gas-phase ion-pair formation e⁻ + GeMe(NH2) → Ge(NH2)⁺ + CH3⁻ + e⁻ / CCSD(T)//ωB97X-D3(BJ) (remark: not checked against measurements) / thermochemical threshold energy at 0 K: 9.54 eV
reaction GeCl₃(OAc)(g) + e⁻ → GeCl₂(OAc)⁻(g) + Cl(g) / ωB97M-V//ωB97X-D3(BJ) (remark: not checked against measurements) / thermochemical threshold energy at 0 K: 0.00 eV
gas-phase dissociative ionization e⁻ + LaMe → La⁺ + CH3 + 2 e⁻ / ωB97M-V//ωB97X-D3(BJ) (remark: not checked against measurements; an atom's spin-orbit lowering may be too small) / thermochemical threshold energy at 0 K: 8.17 eV
gas-phase dissociative electron attachment e⁻ + GeCl2(NMe2)2 → GeCl2(NMe2) + NMe2⁻ / PBE0-D3(BJ)//ωB97X-D3(BJ) (remark: not checked against measurements) / thermochemical threshold energy at 0 K: 2.41 eV
gas-phase reaction e + Sc(OH) → Sc⁺ + OH + 2e / CCSD(T)//ωB97X-D3(BJ) (remark: not checked against measurements) / thermochemical threshold energy at 0 K: 11.67 eV
the gas-phase dissociative electron attachment e⁻ + AlH2(OiPr) → AlH2⁻ + OiPr / CCSD(T)//ωB97X-D3(BJ) (remark: not checked against measurements) / thermochemical threshold energy at 0 K: 3.98 eV
gas-phase dissociative electron attachment e⁻ + Mo(OMe) → Mo⁻ + OCH3 / PBE0-D3(BJ)//ωB97X-D3(BJ) (remark: not checked against measurements) / thermochemical threshold energy at 0 K: 2.53 eV
gas-phase EI fragmentation pathway ZnCl(OH) + e⁻ → Zn(OH) + Cl⁺ + 2e⁻ / PBE0-D3(BJ)//ωB97X-D3(BJ) (remark: not checked against measurements) / thermochemical threshold energy at 0 K: 17.39 eV
reaction HfF₄(C₂H₄)(g) + e⁻ → HfF₃(C₂H₄)⁻(g) + F(g) / B2GP-PLYP-D3(BJ)//ωB97X-D3(BJ) (remark: not checked against measurements) / thermochemical threshold energy at 0 K: 4.28 eV
electron-impact cracking of PtCl₂ gas to PtCl⁺ + Cl + 2e⁻ / CCSD(T)//ωB97X-D3(BJ) (remark: not checked against measurements) / thermochemical threshold energy at 0 K: 13.11 eV
gas-phase DEA channel Pd(OAc)₂ + e⁻ → Pd(OAc)⁻ (rearranged) + OAc / ωB97M-V//ωB97X-D3(BJ) (remark: not checked against measurements) / thermochemical threshold energy at 0 K: 2.04 eV
gas-phase ion-pair formation e⁻ + CoCl2(NHMe2) → CoCl(NHMe2)⁺ + Cl⁻ + e⁻ / B2GP-PLYP-D3(BJ)//ωB97X-D3(BJ) (remark: not checked against measurements) / thermochemical threshold energy at 0 K: 7.24 eV
reaction Te(SiH₃)₂(g) + e⁻ → Te(SiH₃)⁺(g) + SiH₃(g) + 2e⁻ / PBE0-D3(BJ)//ωB97X-D3(BJ) (remark: not checked against measurements) / thermochemical threshold energy at 0 K: 11.19 eV
the gas-phase dissociative electron attachment e⁻ + SiCl2(NEt2) → SiCl(NEt2) + Cl⁻ / PBE0-D3(BJ)//ωB97X-D3(BJ) (remark: not checked against measurements) / thermochemical threshold energy at 0 K: -0.67 eV
reaction TeOCl(g) + e⁻ → TeO⁻(g) + Cl(g) / ωB97M-V//ωB97X-D3(BJ) (remark: not checked against measurements) / thermochemical threshold energy at 0 K: 0.81 eV
gas-phase dissociative electron attachment e⁻ + Si(NHSiMe3) → Si + NHSiMe3⁻ / CCSD(T)//ωB97X-D3(BJ) (remark: not checked against measurements) / thermochemical threshold energy at 0 K: 2.71 eV
gas-phase dissociative electron attachment e⁻ + SH(NMe2) → S(NMe2) + H⁻ / PBE0-D3(BJ)//ωB97X-D3(BJ) (remark: not checked against measurements) / thermochemical threshold energy at 0 K: 2.20 eV
electron-impact cracking of ScCl₃ gas to ScCl₂⁺ + Cl + 2e⁻ / B2GP-PLYP-D3(BJ)//ωB97X-D3(BJ) (remark: not checked against measurements) / thermochemical threshold energy at 0 K: 12.32 eV
gas-phase dissociative ionization e⁻ + Al(NMe2)2 → Al(NMe2)⁺ + NMe2 + 2 e⁻ / PBE0-D3(BJ)//ωB97X-D3(BJ) (remark: not checked against measurements) / thermochemical threshold energy at 0 K: 9.67 eV
gas-phase dissociative electron attachment e⁻ + GaMe2(NCO) → GaMe(NCO) + CH3⁻ / B2GP-PLYP-D3(BJ)//ωB97X-D3(BJ) (remark: not checked against measurements) / thermochemical threshold energy at 0 K: 3.23 eV
gas-phase dissociative ionization e⁻ + SiMe3(SMe) → SiMe2(SMe)⁺ + CH3 + 2 e⁻ / r²SCAN-D4//ωB97X-D3(BJ) (remark: not checked against measurements) / thermochemical threshold energy at 0 K: 9.62 eV
gas-phase dissociative ionization e⁻ + AlMe(CF3) → Al(CF3)⁺ + CH3 + 2 e⁻ / CCSD(T)//ωB97X-D3(BJ) (remark: not checked against measurements) / thermochemical threshold energy at 0 K: 10.58 eV
loss of F⁻ from TaFCl on gas-phase electron attachment to leave neutral TaCl / B2GP-PLYP-D3(BJ)//ωB97X-D3(BJ) (remark: not checked against measurements; includes a large, rough spin-orbit shift; a ground state's spin is unsure; spin-contaminated) / thermochemical threshold energy at 0 K: 3.31 eV
the gas-phase dissociative electron attachment e⁻ + Co(SiH3)(CO)2 → Co(SiH3)(CO)⁻ + CO / PBE0-D3(BJ)//ωB97X-D3(BJ) (remark: not checked against measurements; a ground state's spin is unsure) / thermochemical threshold energy at 0 K: -0.45 eV
the gas-phase dissociative electron attachment e⁻ + SiMeI2 → SiI2⁻ + CH3 / CCSD(T)//ωB97X-D3(BJ) (remark: not checked against measurements) / thermochemical threshold energy at 0 K: 0.30 eV
loss of Cl⁻ from MoCl(CO) on gas-phase electron attachment to leave neutral Mo(CO) / ωB97M-V//ωB97X-D3(BJ) (remark: not checked against measurements) / thermochemical threshold energy at 0 K: 1.32 eV
NCO⁺ + MoF₅ + 2e⁻ fragmentation channel of gas-phase MoF₅(NCO) under electron impact / ωB97M-V//ωB97X-D3(BJ) (remark: not checked against measurements; far from the other functionals) / thermochemical threshold energy at 0 K: 13.85 eV
gas-phase ion-pair formation e⁻ + SiCl2(SMe) → SiCl(SMe)⁺ + Cl⁻ + e⁻ / B2GP-PLYP-D3(BJ)//ωB97X-D3(BJ) (remark: not checked against measurements) / thermochemical threshold energy at 0 K: 7.98 eV
ion-pair production in the gas phase (e + InF₂ → InF⁺ + F⁻ + e) / ωB97M-V//ωB97X-D3(BJ) (remark: not checked against measurements) / thermochemical threshold energy at 0 K: 9.22 eV
gas-phase dissociative electron attachment e⁻ + Si(CH2SiMe3)F3 → SiF3⁻ + CH2SiMe3 / ωB97M-V//ωB97X-D3(BJ) (remark: not checked against measurements) / thermochemical threshold energy at 0 K: 1.96 eV
gas-phase dissociative electron attachment e⁻ + SiH2(OiPr) → SiH(OiPr)⁻ + H / ωB97M-V//ωB97X-D3(BJ) (remark: not checked against measurements) / thermochemical threshold energy at 0 K: 1.89 eV
the gas-phase dissociative electron attachment e⁻ + WF4Cl → WF3Cl + F⁻ / PBE0-D3(BJ)//ωB97X-D3(BJ) (remark: not checked against measurements; a ground state's spin is unsure) / thermochemical threshold energy at 0 K: 1.66 eV